Calculated properties

β-Si3N4(0001) with NH2 and NH coverages of 6.0 and 6.0 nm⁻², band of the rock of NH2 bonded to Si (3 modes per cell) at the reacting site before the step N-H* + Mo(NtBu)2(NMe2)2 → N-Mo(NtBu)2(NMe2)* + HNMe2, 1.5 nm² cell; r2SCAN+rVV10 (remark: such values missed their lab check in r2SCAN+rVV10); harmonic vibrational frequency of the band's lowest mode 874 cm^-1; ν̃_harm of the band's highest-wavenumber component 909 cm^-1
SiO2(101) (α-cristobalite, 4.9 single silanols/nm²), band of the Si-O stretch of OH bonded to Si (3 modes per cell) at the reacting site after the step Si-O-H* + HfCl4 → Si-O-HfCl3* + HCl (earlier: SiCl4 binds at O-H and loses Cl as HCl, then H2O replaces the grafted group's Cl with OH, releasing HCl (three times)), 1.6 nm² cell; r2SCAN+rVV10 (remark: such values missed their lab check in r2SCAN+rVV10; the product may have lower forms); harmonic vibrational frequency of the band's lowest mode 906 cm^-1; ν̃_harm of the band's highest-wavenumber component 943 cm^-1; harmonic infrared absorption frequency for surface-normal polarisation 931 cm^-1; harmonic wavenumber ν̃ probed by an in-plane electric field 910 cm^-1